We ran DFT (LDA) on a Sn$_{\mathrm{Ga}}$ center (site 4 of 7) in As4 Ga7 P3 in #44 (sublattice concentration 1/14) and found that its computed widest gap in the density of states around E$_F$ is 0.476 eV and its computed highest occupied to lowest unoccupied eigenvalue gap is 0.000 eV.
We ran DFT-HSE06 on As1 P2 Y4 in #11 and found that its average DOS within approximately ±0.4 eV of the Fermi level is 0.449 states/eV per atom.